Computed values

1. interstitial hydrogen in amorphous indium zinc oxide (In:Zn = 1:1), 0 charge state, H coordinated to two Zn (1.72, 1.78 Å) and one In (2.43 Å), nearest O 2.49 Å from H: DFT (r2SCAN) (remark: a learned potential made the glass) net Bader charge of H -0.31 e
2. hexagonal WC [P-6m2, hexagonal], migration of the hydrogen interstitial, highest TS for [001] diffusion, H–C coordination number 1: DFT (r2SCAN) H Bader charge 0.10 e, H Bader volume 1.9 Å3
3. O vacancy occupied by a single H atom in amorphous In-Ga-Zn-O (In:Ga:Zn = 1:2:1), q = 0, d(H–Ga) = 1.59 Å, d(H–In) = 1.97 Å, d_min(H···O) = 2.64 Å: DFT (r2SCAN) (remark: a learned potential made the glass) net Bader charge of H -0.45 e
4. cubic Cu [Fm-3m, cubic], interstitial H at the (111) extrinsic stacking fault: DFT (r2SCAN) Bader charge of H at the lowest-energy site in the fault -0.28 e, nearest-neighbour distance of H at the lowest-energy site in the fault 1.824 angstrom, Q_Bader(H), far from the fault -0.28 e, H nearest-neighbour distance far from the fault plane 1.827 angstrom, relaxation volume far from the fault 2.8 Å3
5. MoN [Pnma], H migration by the interstitial mechanism, at the highest saddle for diffusion in three dimensions, H next to 1 N: DFT (r2SCAN) H Bader charge -0.03 e, H Bader volume 2.3 Å3
6. O vacancy occupied by a single H atom in amorphous In-Sn-Zn-O (In:Sn:Zn = 3:1:2), H bound to a pair of In atoms at distances of 1.98 and 2.00 Å, q = 0, no O closer to H than the one at 2.70 Å: DFT (r2SCAN) (remark: a learned potential made the glass) net Bader charge of H -0.51 e
7. one H sitting in an O vacancy of amorphous In-Ga oxide having In:Ga = 2:1, q = 0, d(H–Ga) = 1.59 Å, d(H–In) = 2.16 Å, d_min(H···O) = 2.31 Å: DFT (r2SCAN) (remark: a learned potential made the glass) net Bader charge of H -0.46 e
8. cubic ScAl₃ [Pm-3m, cubic], hydrogen at an interstitial site (Hᵢ), H at its preferred site, with 2 Al and 2 Sc in its coordination shell: DFT (r2SCAN) H Bader charge -1.08 e, H Bader volume 7.6 Å3
9. one H sitting in an O vacancy of amorphous In-Ga oxide having In:Ga = 1:5, q = 0, d(H–Ga) = 1.58 Å, d(H–In) = 2.16 Å, d_min(H···O) = 2.46 Å: DFT (r2SCAN) (remark: a learned potential made the glass) net Bader charge of H -0.45 e
10. one H sitting in an O vacancy of amorphous Ga-Zn oxide having Ga:Zn = 1:5, H bound to a pair of Zn atoms at distances of 1.65 and 1.79 Å, q = 0, no O closer to H than the one at 2.67 Å: DFT (r2SCAN) (remark: a learned potential made the glass) net Bader charge of H -0.41 e
11. interstitial H in a-InGaZnO₄ at a reduced density of 4.75 g/cm³, q = 0, d(H–Zn) = 1.68 Å, d(H–Ga) = 1.95 Å, d_min(H···O) = 2.62 Å: DFT (r2SCAN) (remark: a learned potential made the glass) net Bader charge of H -0.29 e
12. one H sitting in an O vacancy of amorphous In-Zn oxide having In:Zn = 1:2, H bound to a pair of Zn atoms at distances of 1.64 and 1.69 Å, q = 0, no O closer to H than the one at 2.66 Å: DFT (r2SCAN) (remark: a learned potential made the glass) net Bader charge of H -0.43 e
13. hexagonal AlV₂C [P6₃/mmc, hexagonal], migration of the hydrogen interstitial, highest saddle point along the three-dimensional migration path, H with 1 C in its first coordination shell: DFT (r2SCAN) H Bader charge -0.13 e, H Bader volume 2.1 Å3
14. cubic BP [F-43m, cubic], H interstitial at the (111) CTB, twinned by rotation, not reflection, net charge +1: DFT (r2SCAN) Bader charge of H at the lowest-energy site in the fault -0.56 e, nearest-neighbour distance of H at the lowest-energy site in the fault 1.301 angstrom, Q_Bader(H), far from the fault -0.57 e, H nearest-neighbour distance far from the fault plane 1.292 angstrom
15. O vacancy occupied by a single H atom in amorphous In-Ga-Zn-O (In:Ga:Zn = 3:2:1), q = 0, d(H–In) = 1.89, 2.06, 2.20 Å, shortest d(H–O) = 2.48 Å: DFT (r2SCAN) (remark: a learned potential made the glass) net Bader charge of H -0.51 e
16. an O vacancy holding one H in amorphous Ga2O3, charge 0, with H bonded to Ga at 1.58 Å, Ga at 1.73 Å, and 2.46 Å from the nearest O: DFT (r2SCAN) (remark: a learned potential made the glass) net Bader charge of H -0.44 e